1. fragmentation of surface-bound Co(CH2CHCH2)(CO)3 into Co(CO)3 and CH2CHCH2 adsorbates on Si-terminated CoSi2(111) after preadsorption of 6.1 × 10¹⁴ Co atoms/cm², A = 1.49 nm²: RPBE//rev-vdW-DF2 (remark: a bond is so stretched that an adsorbate may be little more than its pieces; the barrier may be far too high, as the path may not begin at the reactant's lowest pose; a lower path, on which other bonds change too, may exist; only an estimate, as no saddle converged) activation barrier from the adsorbed reactant 1.21 eV